Au single atom + V_S(top) + V_S(bottom), nearest pair, in free-standing 1T-ZrS2 monolayer
functional: rev-vdW-DF2 on r2SCAN+rVV10 geometries
remark: the same calculation in r2SCAN+rVV10 missed its lab check; the empty opening is metastable
binding energy (at its deepest site, against the free atom, positive if bound): 4.14 eV
energy relative to the free atom (at the transition state for passing through): -2.90 eV
energy relative to an adatom on the pristine sheet (at its deepest site): -2.60 eV
energy relative to an adatom on the pristine sheet (at the transition state for passing through): -1.36 eV

one Cl atom replacing one O atom in a-InGaZnO4 at a reduced density of 4.75 g/cm³, mean over sites, Fermi level at the conduction band minimum, against ½Cl2 and ½O2
functional: DD-PBE0
remark: a learned potential made the glass; not checked against measurements; some of its traps are shallow in r2SCAN, and may ionise in a larger cell
formation energy (charge -1): 1.17 eV

surface reaction C2H5(ads) → C2H4(ads) + H(ads) on Co/Si-terminated CoSi(100) with 15.4 Si adatoms per nm², 1.17 nm² cell
functional: harmonic transition-state theory on r2SCAN+rVV10//rev-vdW-DF2
remark: the same calculation in rev-vdW-DF2 missed its lab check on clean surfaces' barriers; the surface itself rearranges; the layer rearranges into a higher form than its reference, and a lower one may exist; the energy of spin polarization is rev-vdW-DF2's; the slab's lower magnetic state isn't used
log10 of the forward rate constant in s⁻¹ (200 °C): -5.1
log10 of the forward rate constant in s⁻¹ (300 °C): -2.0
log10 of the forward rate constant in s⁻¹ (400 °C): 0.2
log10 of the backward rate constant in s⁻¹ (300 °C, per site at unit coverages): -3.6

wurtzite gallium(III) nitride (space group P6_3mc), molybdenum in an interstitial position, in its lowest form at each charge
functional: HSE
remark: not checked against measurements
change in formation energy at a hydrostatic volume change of -1.5% (charge +2, Fermi level at the valence band top): 331 meV
change in formation energy at a hydrostatic volume change of +1.5% (charge +2, Fermi level at the valence band top): -318 meV
change in formation energy at -2% biaxial strain in the (001) plane (charge +2, Fermi level at the valence band top): 874 meV
change in formation energy at +2% biaxial strain in the (001) plane (charge +2, Fermi level at the valence band top): -595 meV
change in formation energy at -1% strain under uniaxial stress along [100] in the most favourable orientation (charge +2, Fermi level at the valence band top): 201 meV
change in formation energy at +1% strain under uniaxial stress along [100] in the most favourable orientation (charge +2, Fermi level at the valence band top): -119 meV

surface reaction BH_ad → B_ad + H_ad on Rh(111) in the presence of 13.9 preadsorbed F per nm², 1.01 nm² cell
functional: RPBE//rev-vdW-DF2
remark: an adsorbed atom has sunk below the surface; only an estimate, as no saddle converged
reverse activation barrier from the separately adsorbed products: 0.83 eV

clean (111) surface of copper, one impact of a neutral 25 eV H atom, incident along the normal, on a line that passes 0.71 Å from Cu at the top and 1.90 Å from Cu at the top, slab at 0 K, depths below the host's highest atom, negative above it
functional: r2SCAN molecular dynamics
remark: the slab is thin for this impact; one trajectory, not a mean; leaves out the loss to the electrons, which may be larger
depth of the projectile (at 26.6 fs): 10.69 Å

electron-impact fragmentation of VO2F gas into the cation VOF⁺ and the atomic anion O⁻
functional: CCSD(T)//ωB97X-D3(BJ)
remark: not checked against measurements; some of this molecule's thresholds have a large triples correction
thermochemical threshold energy at 0 K: 13.17 eV

bare Si(100), with buckled dimers (p(2×2)), Si atom (bonded to 2 Cl, and to 2 Si of the surface) of intact adsorbed SiCl2, coverage 0.85 per nm²
functional: r2SCAN ΔSCF on r2SCAN+rVV10 geometries
remark: not checked against measurements; at best metastable, as a reacted form is lower
core-level Si 2p3/2 binding-energy shift (relative to Si bonded to 2 Cl in gaseous SiCl2): -3.13 eV
initial-state part of the Si 2p3/2 shift (relative to Si bonded to 2 Cl in gaseous SiCl2): 0.07 eV
final-state (screening) part of the Si 2p3/2 shift (relative to Si bonded to 2 Cl in gaseous SiCl2): -3.20 eV